First-principles data

Sc2Cr2CSi2 (C2/m), (100) surface, 4.2 Å film
functional: PBEsol
density of states within about 0.2 eV of the Fermi level: 0.774 states/eV per atom
spin polarisation near the Fermi level: 24.79 %
largest spin moment on one atom: 2.131 μB

trinickel aluminide(100) slab (Pmmn), 6.1-Å-thick slab
functional: HSE06
density of states within about 0.2 eV of the Fermi level: 0.582 states/eV per atom

La2RuPd (Fm-3m), (110) surface, 12.6 Å film
functional: optB88-vdW
density of states within about 0.2 eV of the Fermi level: 0.792 states/eV per atom

NbRuCu(110) slab (I4mm), 4.6-Å-thick slab
functional: PBEsol
density of states within about 0.2 eV of the Fermi level: 0.968 states/eV per atom

PtPd8Sn2, (001) film, about 12 Å thick (on the ordered crystal's own axes), with Cu for the outermost Pd
functional: PBEsol
remark: doubtful
density of states within about 0.2 eV of the Fermi level: 0.618 states/eV per atom

LaAl2Ge2 (P-3m1)
functional: LDA
density of states within about 0.2 eV of the Fermi level: 0.376 states/eV per atom

WSnS4 (Cm), sheet, 2 layers
functional: rMS-RPBEl
density of states within about 0.2 eV of the Fermi level: 0.291 states/eV per atom

MgSc5Zn4(101) slab (P4/mmm), 9.7-Å-thick slab
functional: r2SCAN+D3(BJ)-ATM
density of states within about 0.2 eV of the Fermi level: 1.033 states/eV per atom

Ga5Ge (Cmmm), (010) surface, 6.0 Å film
functional: PBEsol
remark: doubtful
density of states within about 0.2 eV of the Fermi level: 0.475 states/eV per atom

La3RuTe (C2/m)
functional: N12
density of states within about 0.2 eV of the Fermi level: 0.741 states/eV per atom

Mg5ZnGa4 (P4/mmm), (110) surface, 9.3 Å film
functional: PBEsol
density of states within about 0.2 eV of the Fermi level: 0.406 states/eV per atom

Nb4Mo(101) slab (I4/m), 8.8-Å-thick slab
functional: HISS
density of states within about 0.2 eV of the Fermi level: 0.748 states/eV per atom

CoPdSb2 (P-3m1), (10-10) surface, 10.3 Å film
functional: r2SCAN+rVV10
density of states within about 0.2 eV of the Fermi level: 0.492 states/eV per atom

RhNiCu2 (C2/m), (010) surface, 7.7 Å film
functional: BLYP
density of states within about 0.2 eV of the Fermi level: 1.253 states/eV per atom
spin polarisation near the Fermi level: -30.05 %
largest spin moment on one atom: 0.617 μB

PdIn2(111) slab (Fm-3m), 11.0-Å-thick slab
functional: PBEsol
remark: doubtful
density of states within about 0.2 eV of the Fermi level: 0.595 states/eV per atom

TiNbSi4(100) slab (C2/m), 20.4-Å-thick slab
functional: r2SCAN+SOC
density of states within about 0.2 eV of the Fermi level: 0.489 states/eV per atom

Fe3PtNi2, (110) film, about 7 Å thick (on the ordered crystal's own axes), with Ru for the outermost Fe
functional: PBEsol
density of states within about 0.2 eV of the Fermi level: 1.414 states/eV per atom
spin polarisation near the Fermi level: 12.62 %
largest spin moment on one atom: 2.698 μB

Sc3GaO(10-10) slab (P63/mmc), 5.3-Å-thick slab
functional: r2SCAN
remark: doubtful
density of states within about 0.2 eV of the Fermi level: 0.641 states/eV per atom

TiNi4P2(001) slab (P42/mnm), 3.5-Å-thick slab
functional: r2SCAN+rVV10
density of states within about 0.2 eV of the Fermi level: 0.973 states/eV per atom

Sr6InAl(100) slab (I4/mmm), 14.3-Å-thick slab
functional: rMS-RPBEl
remark: doubtful
density of states within about 0.2 eV of the Fermi level: 0.769 states/eV per atom

Sc2IrCo(110) slab (Fm-3m), 4.4-Å-thick slab
functional: r2SCAN
density of states within about 0.2 eV of the Fermi level: 0.911 states/eV per atom
spin polarisation near the Fermi level: -40.26 %
largest spin moment on one atom: 1.543 μB

Mg5Sn2(010) slab (Ibam), 14.1-Å-thick slab
functional: HSE06
remark: doubtful
density of states within about 0.2 eV of the Fermi level: 0.379 states/eV per atom

Ti4Pt5Zn (P4/mmm)
functional: r2SCAN
density of states within about 0.2 eV of the Fermi level: 0.852 states/eV per atom

potassium hexachlorotechnetate(IV), (111)-oriented film, ≈11-Å-thick layer
functional: HSE06
density of states within about 0.2 eV of the Fermi level: 0.703 states/eV per atom

NbNiAs (Pnma), (100) surface, 12.5 Å film
functional: TM
density of states within about 0.2 eV of the Fermi level: 0.660 states/eV per atom

Sc4NS(010) slab (C2/m), 10.0-Å-thick slab
functional: HSE06
density of states within about 0.2 eV of the Fermi level: 0.617 states/eV per atom

IrRh3(110) slab (Pmmm), 8.8-Å-thick slab
functional: HSEsol+SOC
remark: doubtful
density of states within about 0.2 eV of the Fermi level: 0.919 states/eV per atom

WMoSiGe3(010) slab (Cm), 8.2-Å-thick slab
functional: r2SCAN
density of states within about 0.2 eV of the Fermi level: 0.577 states/eV per atom

Y2Ni3 (Cmce)
functional: vdW-DF-cx
density of states within about 0.2 eV of the Fermi level: 0.736 states/eV per atom

Sn3AsTe2, (110)-oriented film, slab thickness of about 12 Å, indexed in the ordered cell, Sn atoms nearest the surface replaced with Pb
functional: PBEsol
remark: doubtful
density of states within about 0.2 eV of the Fermi level: 0.421 states/eV per atom

CaMg3 (P63/mmc)
functional: HISS
density of states within about 0.2 eV of the Fermi level: 0.465 states/eV per atom

Ir2ZnAl(110) slab (Fm-3m), 6.3-Å-thick slab
functional: r2SCAN+SOC
remark: doubtful
density of states within about 0.2 eV of the Fermi level: 0.654 states/eV per atom